First-principles data

Task: estimate the r²SCAN + T-matrix and Boltzmann transport result for an Au interstitial in diamond cubic Si (defect charge +1, conc. 1E20 cm-3, temp. 300 K, relaxation-time approx., w/o free-carrier scattering) (remark: this method missed its lab check on dopants that give free carriers; rough, as an atom is too loosely held to be harmonic).
Answer: phonon frequency (below which 50% of the heat is carried) 3.7 THz and phonon mean free path (below which 50% of the heat is carried) 61 nm

Task: estimate the PBE0-D3(BJ)//ωB97X-D3(BJ) result for the gas-phase dissociative electron attachment e⁻ + RhCp(N2) → Rh(N2)⁻ + Cp (remark: not checked against measurements; a ground state's spin is unsure).
Answer: thermochemical threshold energy at 0 K 2.24 eV

Q: What does r²SCAN + transition-state theory with a kT/h prefactor give for a Si dangling bond (backed by three C) near the interface of Al2O3 on 4H-SiC(0001) (0.8 Å into the 4H-SiC from interface 1, the Si face, (0001), of 4H-SiC against Al2O3, total charge +1, reaction: Si-H + H on an anion → bare Si + H2) (remark: one path at one site in one model; the same calculation in HSE06 missed its lab check)?
A: The log10 of the zero-point-corrected forward rate per second (at 125 °C) is -5.0 and the log10 of the zero-point-corrected forward rate per second (at 400 °C) is 2.5.

Q: What does HSE06 give for a substitutional B impurity at the Hf site in monoclinic HfO<sub>2</sub> (charge +1, spin 1, about C1 symmetry, nucleus: Hf with 7 O at 2.03 to 2.20 Å, 4.39 Å from the atom with the most spin) (remark: a lower, rearranged state exists; the isotropic part lacks core polarization)?
A: The isotropic ¹⁷⁷Hf hyperfine coupling a is -11.9 MHz and the axial ¹⁷⁷Hf hyperfine coupling b (A∥ = a + 2b) is -0.37 MHz.

Q: What does rev-vdW-DF2 give for an ordered monolayer of the thiol C10H5F17S (R-SH → RS* + ½ H2, R = 1H,1H,2H,2H-perfluorodecyl) on bare (111)-oriented silver surface (molecular coverage 2.78 nm⁻², 1 per periodic cell) (remark: this kind of calculation missed its lab check; without the metal adatoms that real thiolates bind; such tilts were far too large)?
A: The tilt of the tails from the surface normal is 50 degrees.

Task: estimate the r²SCAN+rVV10 result for Cl-substituted hydroxylated β-Ga<sub>2</sub>O<sub>3</sub>(010) (8.7 OH/nm² replaced, out of 5.8 terminal and 5.8 bridging OH/nm²) (cell area 1.37 nm²) (remark: a rebuilt layer, which a real surface needn't reach).
Answer: highest occupied level of the slab's upper half (relative to vacuum) -8.20 eV and lowest unoccupied level of the slab's upper half (relative to vacuum) -5.05 eV

Q: What does r²SCAN+rVV10 give for perovskite-phase CaHfO<sub>3</sub> (P21/m film in (001) orientation, strained +2% along both in-plane directions) (remark: not checked against measurements)?
A: The strain energy relative to the stress-free cell is 56.3 meV per formula unit and the mean in-plane stress (positive if tensile) is 7.0 GPa.

Task: estimate the HSE06 (relaxed in HSE06) result for oxygen vacancy (V_O) in amorphous indium gallium zinc oxide with In:Ga:Zn = 4:2:3 (simulation cell of 168 atoms, sample ID 6, Fermi level at the conduction band bottom, energies vs. ½O<sub>2</sub>) (remark: a learned potential made the glass; not checked against measurements).
Answer: formation energy at the most stable site (charge 0) 2.40 eV